Computed values

methylated a-SiO2 (SiOCH model) with 2.8 Si-CH3 and 1.4 OH per nm², reaction OH* + CF3C2H4SH → C3H4F3S* + H2O, A = 1.45 nm², P = 10 Pa | transition-state theory on ωB97M-V//r²SCAN+rVV10 (remark: r2SCAN+rVV10 missed its lab check on sticking probabilities; one patch of a glass that a learned potential made; the slab may have a lower form) | log10(net TOF / s⁻¹) at 150 °C, without competing reactions -14.8 | log10(net TOF / s⁻¹) at 250 °C, without competing reactions -12.2 | log10(net TOF / s⁻¹) at 350 °C, without competing reactions -10.5 | log10(net TOF / s⁻¹) at 450 °C, without competing reactions -9.2
non-crystalline Si3N4 with 4.3 surface NH2 and 4.3 surface NH per square nanometer, reaction [C2H3O2]* + Hf(NO3)4 → NO3* + [C2H3O2]Hf(NO3)3 at a full inhibitor layer of acetic acid (bound by AcOH + NH2* → C2H3O2* + NH3; 4.3 per nm²), less one molecule per cell,, A = 1.16 nm², P = 10 Pa | transition-state theory on r²SCAN+rVV10 (remark: not checked against measurements; from a constrained structure, not a true saddle; its edge-sharing tetrahedra may be unusually reactive; one patch of a glass that a learned potential made; the slab has a lower form; with estimated vibrations) | log10(net TOF / s⁻¹) at 150 °C, without competing reactions -13.6 | log10(net TOF / s⁻¹) at 250 °C, without competing reactions -10.9 | log10(net TOF / s⁻¹) at 350 °C, without competing reactions -9.7
bare W(110) surface, reaction Hf(NMe2)4 → C8H23HfN4* + H* (by C-H scission; Hf(NMe2)4 = tetrakis(dimethylamido)hafnium) at a full inhibitor layer of 2,2,6,6-tetramethyl-3,5-heptanedione (enol) (bound by Hthd → C11H19O2* + ½ H2; 1.3 per nm²), A = 1.48 nm², P = 10 Pa | transition-state theory on rev-vdW-DF2//r²SCAN+rVV10 (remark: not checked against measurements; assumes that the H is carried off; other bonds change too; with estimated vibrations) | log10(net TOF / s⁻¹) at 150 °C, without competing reactions -9.5 | log10(net TOF / s⁻¹) at 250 °C, without competing reactions -9.0 | log10(net TOF / s⁻¹) at 350 °C, without competing reactions -8.6
amorphous Al2O3 with 7.2 OH per nm², reaction O-H* + Ru(tmm)(CO)3 → O-Ru(CO)3(tmm·H)* (Ru(tmm)(CO)3 = tricarbonyl(trimethylenemethane)ruthenium), 1.11 nm² cell, gas at 10 Pa | transition-state theory on ωB97M-V//r²SCAN+rVV10 (remark: r2SCAN+rVV10 missed its lab check on sticking probabilities; a lower path may exist; one patch of a glass that a learned potential made; the product can fall back, so it assumes a further step that takes 1 s; the slab has a lower form; with estimated vibrations) | log10(net TOF / s⁻¹) at 150 °C, without competing reactions -10.6 | log10(net TOF / s⁻¹) at 250 °C, without competing reactions -11.3 | log10(net TOF / s⁻¹) at 350 °C, without competing reactions -11.7 | log10(net TOF / s⁻¹) at 450 °C, without competing reactions -12.0